Q: What does DFT-r2SCAN give for AlSiGeTaO8 (I-4m2) (+1% biaxial strain in the (001) plane, other dimensions held) (remark: doubtful)?
A: The harmonic mean of the directional hole effective masses is 1.456 m₀.